First-principles data

We ran the RPA on a second structure type (on r2SCAN's orbitals) on ZrRhSb (F-43m) and found that its RPA relative energy of the ZrBeSi-type structure is 294 meV per atom and its absolute value of ΔE_RPA relative to the ZrBeSi structure type is 294 meV per atom.

When ZrNiPb (F-43m) is calculated with the RPA on a second structure type (on r2SCAN's orbitals), the RPA relative energy of the ZrBeSi-type structure is 199 meV per atom and the absolute value of ΔE_RPA relative to the ZrBeSi structure type is 199 meV per atom.